Calculated properties

r2SCAN+rVV10 gives the (10-10) surface of GaAlGeSiAs2 in P63mc a surface energy of 1.1 J/m².
r2SCAN predicts that the (001) surface of Tc3GaAl2Si3 in Pmmn has a surface energy of 1.9 J/m².
r2SCAN gives a (1 1 0) slab of B₄BeCr₃Si in Imm2 a surface energy of 2.1 J/m².
r2SCAN+rVV10 predicts that a (0001) slab of BSe₃W in P3m1 has a surface energy of 0.2 J/m².
r2SCAN predicts that a (1 0 0) slab of As₄CdGe₂Zn in I-4 has a surface energy of 0.7 J/m².
r2SCAN gives a (1 1 2) slab of Ba₃OSi in I4/mcm a surface energy of 0.5 J/m².
r2SCAN+U predicts that a (10-12) slab of Mg₂Mo₃O₈ in P6₃mc (remark: may be polar) has a surface energy of 1.5 J/m².
r2SCAN+rVV10 gives the (01-1) surface of (NO)(PF6) in P1 a surface energy of 0.2 J/m².
r2SCAN predicts that a (0 1 0) slab of Se₄Y₃ in Cmmm has a surface energy of 0.6 J/m².
r2SCAN predicts that a (1 0 0) slab of GeLiNaP₂ in P2/m has a surface energy of 0.5 J/m².
r2SCAN gives a (01-12) slab of BiGaO₂ in R-3m a surface energy of 0.2 J/m².
r2SCAN+U predicts that a (1 0 0) slab of Nb₅O₁₂V₄ in Pmn2₁ has a surface energy of 2.1 J/m².
r2SCAN+rVV10 predicts that the (100) surface of Se2S in C2 has a surface energy of 0.2 J/m².
r2SCAN predicts that the (213) surface of LiAl3 in I4/mmm has a surface energy of 0.8 J/m².
r2SCAN+rVV10 predicts that a (1 0 1) slab of F₃H₄NZn in P-4m2 has a surface energy of 0.6 J/m².
r2SCAN predicts that a (0 0 1) slab of Ag₃PS₄ in I-42m (remark: may be polar) has a surface energy of 0.8 J/m².